Computed values

| formula | space group | system | functional | result |
|---|---|---|---|---|
| BaMgAl₃ | I4̄m2 | - | r2SCAN+SOC | DOS near E_F (about ±0.2 eV) 0.333 states/eV per atom |
| TiPt | R3̄m | - | r2SCAN-L | DOS near E_F (about ±0.2 eV) 1.347 states/eV per atom; ⟨v_F⟩ 3.184 10⁵ m/s; ΔE relative to Pmma 343.6 meV atom⁻¹ |
| Cr3Ir | Pm-3n | - | LDA | DOS near E_F (about ±0.2 eV) 1.496 states/eV per atom |
| CrNi6Sn | P4/mmm | - | PBEsol | DOS near E_F (about ±0.2 eV) 0.925 states/eV per atom; spin polarization near the Fermi level 61.85 %; highest spin magnetic moment among all atomic sites 1.682 μB |
| Co₂MgSi | Fm3̄m | - | PBEsol+SOC | DOS near E_F (about ±0.2 eV) 0.534 states/eV per atom |
| WIrNi₄ | F4̄3m | - | LAK | DOS near E_F (about ±0.2 eV) 1.028 states/eV per atom |
| AlWTiHf₂N₅ | Imm2 | - | revTPSS | DOS near E_F (about ±0.2 eV) 0.372 states/eV per atom |
| RuCo₂CuAl₄ | I4/mmm | +1.5% biaxial strain in the (001) plane, other dimensions held | MS-PBEl | DOS near E_F (about ±0.2 eV) 0.342 states/eV per atom |